Calculated properties

* near-interface N dangling bond back-bonded to two Si and one Ga for Si3N4 on polar Al0.25Ga0.75N faces, 1.3 Å into the amorphous Si3N4 from interface 1, the metal face, (0001), of Al0.25Ga0.75N against Si3N4, Fermi level at the VBM of Al0.25Ga0.75N, against H2 molecules: r²SCAN (remark: one site in one model; not checked against measurements) formation energy of the charge state +1 defect from the hydrogen-passivated site 1.53 eV, formation energy of the charge state -1 defect from the hydrogen-passivated site 2.84 eV